First-principles data

substitutional chlorine impurity (Cl_O) in amorphous In-Ga-Zn-O of composition In:Ga:Zn = 1:1:2 | HSE06 (relaxed in HSE06) (remark: a learned potential made the glass; not checked against measurements; the sites that gave a value needn't be typical) | standard deviation over sites of the reaction energy of filling the O vacancy (from ½Cl2, charge 0 when empty and +1 when filled, Fermi level at the conduction band minimum) 0.33 eV